α-cristobalite SiO2(101) with 4.9 single silanols per nm², band of the Si-O stretch of OH bonded to Si and Zn (one mode per cell) at the reacting site before the step Zn-O-H* + HfCl4 → Zn-O-HfCl3* + HCl (earlier: ZnMe2 binds at O-H and loses Me as CH4, then H2O replaces the grafted group's Me with OH, releasing CH4), 1.6 nm² cell by rev-vdW-DF2 (remark: such values missed their lab check in r2SCAN+rVV10) → harmonic vibrational wavenumber ν̃ 833 1/cm